Computed values

product complex of the gas-phase ligand exchange Si(CH3)3(N(CH3)2) + Zn(C2H5)2 → Si(CH2CH3)(CH3)2(N(CH3)2) + Zn(C2H5)(CH3), singlet state
functional: ωB97X-D3(BJ)
relative entropy at 298 K and 1 bar (vs. separated reactants): -198.9 J/(mol K)
N–Zn bond length (additional bond between the reactants): 2.30 Å
order of the additional nitrogen-zinc bond between the two reacting species from Mayer analysis: 0.19
Σq_Hirshfeld (atoms of reactant 1): -0.07 e